a supported Fe_4 cluster on a single layer of MoSe2 (lowest-energy 2D structure, lying flat) was studied in r2SCAN+rVV10 (remark: the flat form isn't level), where its shortest Fe-Fe bond length in the cluster equals 2.30 Å, its shortest bond length to surface Se equals 2.36 Å, its Bader net charge on the supported cluster (positive = electron-deficient) equals 0.99 e, its Hirshfeld-partitioned net spin moment on the supported cluster equals 12.4 μB and its energy to detach the cluster from the support with its shape held frozen (positive if bound) equals 2.80 eV.

Within r2SCAN+rVV10, a 6-atom Fe cluster on Cu(111) (lowest heaped or upright form) is found to have a shortest Fe-Fe bond length in the cluster of 2.33 Å, a shortest bond length to surface Cu of 2.41 Å, a Bader net charge on the supported cluster (positive = electron-deficient) of 0.93 e, a Hirshfeld-partitioned net spin moment on the supported cluster of 18.7 μB and an energy to detach the cluster from the support with its shape held frozen (positive if bound) of 9.92 eV.

Within r2SCAN+rVV10, an adsorbed iron cluster of 6 atoms on clean NiAl(110) (most stable three-dimensional or standing geometry) is found to have a shortest Fe-Fe bond length in the cluster of 2.35 Å, a shortest bond length to surface Ni of 2.37 Å, a Bader net charge on the supported cluster (positive = electron-deficient) of -0.24 e, a Hirshfeld-partitioned net spin moment on the supported cluster of 19.0 μB and an energy to detach the cluster from the support with its shape held frozen (positive if bound) of 11.40 eV.